r²SCAN run on elemental silicon (Si) (Fd-3m), K_i at the interstitial-type Frank partial, Burgers vector 1/3⟨111⟩, line along ⟨110⟩, fault plane (111), core structure: 5/7 ring, with every atom fourfold, one defect per 15.4 Å of line finished: dNN(K) at the dislocation core, q = 0 = 2.9 Å, Löwdin charge on K at the dislocation core in charge state 0 = 0.81 e, m_Hirshfeld(K) at the dislocation core, q = 0 = 0.01 μB, distance r from the core center, most stable site, charge state 0 = 2.7 Å, Voronoi excess volume, before segregation, of its most favourable core site at charge 0 = 4.2 %
r²SCAN run on extra K atom in methyl-doped organosilicate glass (SiCOH) at one CH3 to three Si, q = +1, ensemble mean over amorphous models, lowest-energy site in each (remark: this method missed its lab check; the glass is a bond-switching model) finished: NN distance around K = 2.77 Å